Simulation summary

Q: What does a learned potential, on slabs that it relaxed and DFT didn't give for In2TeO6 [P321]?
A: The mean surface energy of the equilibrium shape, from slabs that a learned potential relaxed and DFT didn't is 1.54 J/m², the share of the equilibrium shape on its main form of face, from slabs that a learned potential relaxed and DFT didn't is 37 %, the flatness of the equilibrium shape, from slabs that a learned potential relaxed and DFT didn't is 1.05, the elongation of the equilibrium shape, from slabs that a learned potential relaxed and DFT didn't is 1 and the sphericity of the equilibrium shape, from slabs that a learned potential relaxed and DFT didn't is 0.95.

Q: What does a learned potential, on slabs that it relaxed and DFT didn't give for Y2O2(CN2) [P-3m1]?
A: The mean surface energy of the equilibrium shape, from slabs that a learned potential relaxed and DFT didn't is 0.91 J/m², the share of the equilibrium shape on its main form of face, from slabs that a learned potential relaxed and DFT didn't is 85 %, the flatness of the equilibrium shape, from slabs that a learned potential relaxed and DFT didn't is 1, the elongation of the equilibrium shape, from slabs that a learned potential relaxed and DFT didn't is 1.22 and the sphericity of the equilibrium shape, from slabs that a learned potential relaxed and DFT didn't is 0.84.

Q: What does a learned potential, on slabs that it relaxed and DFT didn't give for Au2ZrAl [Fm-3m] (face: (1 1 1))?
A: The mean surface energy of the equilibrium shape, from slabs that a learned potential relaxed and DFT didn't is 1.65 J/m², the share of the equilibrium shape on its main form of face, from slabs that a learned potential relaxed and DFT didn't is 31 %, the flatness of the equilibrium shape, from slabs that a learned potential relaxed and DFT didn't is 1, the elongation of the equilibrium shape, from slabs that a learned potential relaxed and DFT didn't is 1, the sphericity of the equilibrium shape, from slabs that a learned potential relaxed and DFT didn't is 0.98 and the share of the equilibrium shape on {111}, from slabs that a learned potential relaxed and DFT didn't is 10 %.

Task: estimate the a learned potential, on slabs that it relaxed and DFT didn't result for CaNdNi2 [P3m1].
Answer: mean surface energy of the equilibrium shape, from slabs that a learned potential relaxed and DFT didn't 0.77 J/m², share of the equilibrium shape on its main form of face, from slabs that a learned potential relaxed and DFT didn't 53 %, flatness of the equilibrium shape, from slabs that a learned potential relaxed and DFT didn't 2.4, elongation of the equilibrium shape, from slabs that a learned potential relaxed and DFT didn't 1 and sphericity of the equilibrium shape, from slabs that a learned potential relaxed and DFT didn't 0.81

Q: What does a learned potential, on slabs that it relaxed and DFT didn't give for LaMnSi [P4/nmm]?
A: The mean surface energy of the equilibrium shape, from slabs that a learned potential relaxed and DFT didn't is 1.08 J/m², the share of the equilibrium shape on its main form of face, from slabs that a learned potential relaxed and DFT didn't is 38 %, the flatness of the equilibrium shape, from slabs that a learned potential relaxed and DFT didn't is 1.63, the elongation of the equilibrium shape, from slabs that a learned potential relaxed and DFT didn't is 1 and the sphericity of the equilibrium shape, from slabs that a learned potential relaxed and DFT didn't is 0.88.

Task: estimate the a learned potential, on slabs that it relaxed and DFT didn't result for GdGaAl [P-6m2] (face: (0 0 1)).
Answer: mean surface energy of the equilibrium shape, from slabs that a learned potential relaxed and DFT didn't 1.34 J/m², share of the equilibrium shape on its main form of face, from slabs that a learned potential relaxed and DFT didn't 58 %, flatness of the equilibrium shape, from slabs that a learned potential relaxed and DFT didn't 1.05, elongation of the equilibrium shape, from slabs that a learned potential relaxed and DFT didn't 1, sphericity of the equilibrium shape, from slabs that a learned potential relaxed and DFT didn't 0.96 and share of the equilibrium shape on {001}, from slabs that a learned potential relaxed and DFT didn't 4 %

Q: What does a learned potential, on slabs that it relaxed and DFT didn't give for monoclinic CuF2?
A: The mean surface energy of the equilibrium shape, from slabs that a learned potential relaxed and DFT didn't is 0.52 J/m², the share of the equilibrium shape on its main form of face, from slabs that a learned potential relaxed and DFT didn't is 41 %, the flatness of the equilibrium shape, from slabs that a learned potential relaxed and DFT didn't is 1.82, the elongation of the equilibrium shape, from slabs that a learned potential relaxed and DFT didn't is 1.05 and the sphericity of the equilibrium shape, from slabs that a learned potential relaxed and DFT didn't is 0.84.

Task: estimate the a learned potential, on slabs that it relaxed and DFT didn't result for NaCuO2 [Cmcm] (face: (0 1 0)).
Answer: mean surface energy of the equilibrium shape, from slabs that a learned potential relaxed and DFT didn't 0.73 J/m², share of the equilibrium shape on its main form of face, from slabs that a learned potential relaxed and DFT didn't 72 %, flatness of the equilibrium shape, from slabs that a learned potential relaxed and DFT didn't 1.54, elongation of the equilibrium shape, from slabs that a learned potential relaxed and DFT didn't 1.76, sphericity of the equilibrium shape, from slabs that a learned potential relaxed and DFT didn't 0.78 and share of the equilibrium shape on {010}, from slabs that a learned potential relaxed and DFT didn't 0.0 %

Q: What does a learned potential, on slabs that it relaxed and DFT didn't give for Zn [P-3m1] (face: (0 0 1))?
A: The mean surface energy of the equilibrium shape, from slabs that a learned potential relaxed and DFT didn't is 0.73 J/m², the share of the equilibrium shape on its main form of face, from slabs that a learned potential relaxed and DFT didn't is 38 %, the flatness of the equilibrium shape, from slabs that a learned potential relaxed and DFT didn't is 1.44, the elongation of the equilibrium shape, from slabs that a learned potential relaxed and DFT didn't is 1, the sphericity of the equilibrium shape, from slabs that a learned potential relaxed and DFT didn't is 0.86 and the share of the equilibrium shape on {001}, from slabs that a learned potential relaxed and DFT didn't is 38 %.

Q: What does a learned potential, on slabs that it relaxed and DFT didn't give for CsCeTe4 [P4/nbm] (face: (0 0 1))?
A: The mean surface energy of the equilibrium shape, from slabs that a learned potential relaxed and DFT didn't is 0.41 J/m², the share of the equilibrium shape on its main form of face, from slabs that a learned potential relaxed and DFT didn't is 39 %, the flatness of the equilibrium shape, from slabs that a learned potential relaxed and DFT didn't is 1.23, the elongation of the equilibrium shape, from slabs that a learned potential relaxed and DFT didn't is 1, the sphericity of the equilibrium shape, from slabs that a learned potential relaxed and DFT didn't is 0.91 and the share of the equilibrium shape on {001}, from slabs that a learned potential relaxed and DFT didn't is 26 %.

Q: What does a learned potential, on slabs that it relaxed and DFT didn't give for TlCaF3 [Pm-3m]?
A: The mean surface energy of the equilibrium shape, from slabs that a learned potential relaxed and DFT didn't is 0.49 J/m², the share of the equilibrium shape on its main form of face, from slabs that a learned potential relaxed and DFT didn't is 54 %, the flatness of the equilibrium shape, from slabs that a learned potential relaxed and DFT didn't is 1, the elongation of the equilibrium shape, from slabs that a learned potential relaxed and DFT didn't is 1 and the sphericity of the equilibrium shape, from slabs that a learned potential relaxed and DFT didn't is 0.91.

Task: estimate the a learned potential, on slabs that it relaxed and DFT didn't result for YSF [P63/mmc] (face: (0 0 1)).
Answer: mean surface energy of the equilibrium shape, from slabs that a learned potential relaxed and DFT didn't 0.85 J/m², share of the equilibrium shape on its main form of face, from slabs that a learned potential relaxed and DFT didn't 63 %, flatness of the equilibrium shape, from slabs that a learned potential relaxed and DFT didn't 1, elongation of the equilibrium shape, from slabs that a learned potential relaxed and DFT didn't 1.25, sphericity of the equilibrium shape, from slabs that a learned potential relaxed and DFT didn't 0.86 and share of the equilibrium shape on {001}, from slabs that a learned potential relaxed and DFT didn't 30 %

Q: What does a learned potential, on slabs that it relaxed and DFT didn't give for LuSF [P4/nmm]?
A: The mean surface energy of the equilibrium shape, from slabs that a learned potential relaxed and DFT didn't is 0.82 J/m², the share of the equilibrium shape on its main form of face, from slabs that a learned potential relaxed and DFT didn't is 60 %, the flatness of the equilibrium shape, from slabs that a learned potential relaxed and DFT didn't is 1.3, the elongation of the equilibrium shape, from slabs that a learned potential relaxed and DFT didn't is 1 and the sphericity of the equilibrium shape, from slabs that a learned potential relaxed and DFT didn't is 0.90.

Task: estimate the a learned potential, on slabs that it relaxed and DFT didn't result for BaYSb [I4/mmm] (face: (0 0 1)).
Answer: mean surface energy of the equilibrium shape, from slabs that a learned potential relaxed and DFT didn't 0.57 J/m², share of the equilibrium shape on its main form of face, from slabs that a learned potential relaxed and DFT didn't 47 %, flatness of the equilibrium shape, from slabs that a learned potential relaxed and DFT didn't 2.06, elongation of the equilibrium shape, from slabs that a learned potential relaxed and DFT didn't 1, sphericity of the equilibrium shape, from slabs that a learned potential relaxed and DFT didn't 0.84 and share of the equilibrium shape on {001}, from slabs that a learned potential relaxed and DFT didn't 47 %

Task: estimate the a learned potential, on slabs that it relaxed and DFT didn't result for EuSiF6 [R-3m].
Answer: mean surface energy of the equilibrium shape, from slabs that a learned potential relaxed and DFT didn't 0.45 J/m², share of the equilibrium shape on its main form of face, from slabs that a learned potential relaxed and DFT didn't 73 %, flatness of the equilibrium shape, from slabs that a learned potential relaxed and DFT didn't 1, elongation of the equilibrium shape, from slabs that a learned potential relaxed and DFT didn't 1.74 and sphericity of the equilibrium shape, from slabs that a learned potential relaxed and DFT didn't 0.87

Q: What does a learned potential, on slabs that it relaxed and DFT didn't give for ZnO [F-43m]?
A: The mean surface energy of the equilibrium shape, from slabs that a learned potential relaxed and DFT didn't is 1.27 J/m², the share of the equilibrium shape on its main form of face, from slabs that a learned potential relaxed and DFT didn't is 100 %, the flatness of the equilibrium shape, from slabs that a learned potential relaxed and DFT didn't is 1, the elongation of the equilibrium shape, from slabs that a learned potential relaxed and DFT didn't is 1 and the sphericity of the equilibrium shape, from slabs that a learned potential relaxed and DFT didn't is 0.90.

Task: estimate the a learned potential, on slabs that it relaxed and DFT didn't result for CuSc2PTe2 [R3m].
Answer: mean surface energy of the equilibrium shape, from slabs that a learned potential relaxed and DFT didn't 0.55 J/m², share of the equilibrium shape on its main form of face, from slabs that a learned potential relaxed and DFT didn't 39 %, flatness of the equilibrium shape, from slabs that a learned potential relaxed and DFT didn't 1.33, elongation of the equilibrium shape, from slabs that a learned potential relaxed and DFT didn't 1 and sphericity of the equilibrium shape, from slabs that a learned potential relaxed and DFT didn't 0.88

Task: estimate the a learned potential, on slabs that it relaxed and DFT didn't result for BaPd(SeO3)2 [C2/m].
Answer: mean surface energy of the equilibrium shape, from slabs that a learned potential relaxed and DFT didn't 0.46 J/m², share of the equilibrium shape on its main form of face, from slabs that a learned potential relaxed and DFT didn't 50 %, flatness of the equilibrium shape, from slabs that a learned potential relaxed and DFT didn't 1.9, elongation of the equilibrium shape, from slabs that a learned potential relaxed and DFT didn't 1.34 and sphericity of the equilibrium shape, from slabs that a learned potential relaxed and DFT didn't 0.77

Q: What does a learned potential, on slabs that it relaxed and DFT didn't give for CuSbF6 [R-3]?
A: The mean surface energy of the equilibrium shape, from slabs that a learned potential relaxed and DFT didn't is 0.13 J/m², the share of the equilibrium shape on its main form of face, from slabs that a learned potential relaxed and DFT didn't is 97 %, the flatness of the equilibrium shape, from slabs that a learned potential relaxed and DFT didn't is 1, the elongation of the equilibrium shape, from slabs that a learned potential relaxed and DFT didn't is 1.07 and the sphericity of the equilibrium shape, from slabs that a learned potential relaxed and DFT didn't is 0.81.

Q: What does a learned potential, on slabs that it relaxed and DFT didn't give for Gd2O2Se [P-3m1] (face: (0 0 1))?
A: The mean surface energy of the equilibrium shape, from slabs that a learned potential relaxed and DFT didn't is 0.86 J/m², the share of the equilibrium shape on its main form of face, from slabs that a learned potential relaxed and DFT didn't is 92 %, the flatness of the equilibrium shape, from slabs that a learned potential relaxed and DFT didn't is 1, the elongation of the equilibrium shape, from slabs that a learned potential relaxed and DFT didn't is 1.23, the sphericity of the equilibrium shape, from slabs that a learned potential relaxed and DFT didn't is 0.83 and the share of the equilibrium shape on {001}, from slabs that a learned potential relaxed and DFT didn't is 8 %.

Task: estimate the a learned potential, on slabs that it relaxed and DFT didn't result for SrGaSnH [P3m1].
Answer: mean surface energy of the equilibrium shape, from slabs that a learned potential relaxed and DFT didn't 0.86 J/m², share of the equilibrium shape on its main form of face, from slabs that a learned potential relaxed and DFT didn't 33 %, flatness of the equilibrium shape, from slabs that a learned potential relaxed and DFT didn't 1.06, elongation of the equilibrium shape, from slabs that a learned potential relaxed and DFT didn't 1 and sphericity of the equilibrium shape, from slabs that a learned potential relaxed and DFT didn't 0.96

Q: What does a learned potential, on slabs that it relaxed and DFT didn't give for CaBeF4 [I4_1/a]?
A: The mean surface energy of the equilibrium shape, from slabs that a learned potential relaxed and DFT didn't is 0.74 J/m², the share of the equilibrium shape on its main form of face, from slabs that a learned potential relaxed and DFT didn't is 23 %, the flatness of the equilibrium shape, from slabs that a learned potential relaxed and DFT didn't is 1.29, the elongation of the equilibrium shape, from slabs that a learned potential relaxed and DFT didn't is 1 and the sphericity of the equilibrium shape, from slabs that a learned potential relaxed and DFT didn't is 0.95.

Task: estimate the a learned potential, on slabs that it relaxed and DFT didn't result for LiMg2F5 [Pmn21].
Answer: mean surface energy of the equilibrium shape, from slabs that a learned potential relaxed and DFT didn't 0.65 J/m², share of the equilibrium shape on its main form of face, from slabs that a learned potential relaxed and DFT didn't 47 %, flatness of the equilibrium shape, from slabs that a learned potential relaxed and DFT didn't 2.23, elongation of the equilibrium shape, from slabs that a learned potential relaxed and DFT didn't 1.04 and sphericity of the equilibrium shape, from slabs that a learned potential relaxed and DFT didn't 0.83

Q: What does a learned potential, on slabs that it relaxed and DFT didn't give for La2TeS2 [P-3m1]?
A: The mean surface energy of the equilibrium shape, from slabs that a learned potential relaxed and DFT didn't is 0.60 J/m², the share of the equilibrium shape on its main form of face, from slabs that a learned potential relaxed and DFT didn't is 77 %, the flatness of the equilibrium shape, from slabs that a learned potential relaxed and DFT didn't is 1.04, the elongation of the equilibrium shape, from slabs that a learned potential relaxed and DFT didn't is 1 and the sphericity of the equilibrium shape, from slabs that a learned potential relaxed and DFT didn't is 0.86.